Simulation summary

Within AM05, cubic Zr6AgSn (Pm-3) is found to have a density of states within about 0.2 eV of the Fermi energy of 0.667 states/eV per atom.
TiMoCo (Imm2) was studied in LDA, where its density of states within about 0.2 eV of the Fermi energy equals 1.120 states/eV per atom and its average band velocity magnitude at EF equals 2.402 10⁵ m/s.
orthorhombic ZrGe (Pnma) (P = 2 GPa) was studied in OFR2, where its density of states within about 0.2 eV of the Fermi energy equals 0.237 states/eV per atom.
Within LDA, cubic SrMoF6 (Fm-3m) is found to have a density of states within about 0.2 eV of the Fermi energy of 0.953 states/eV per atom, a near-EF spin polarization of 100 % and a maximum local spin moment of 1.040 Bohr magnetons.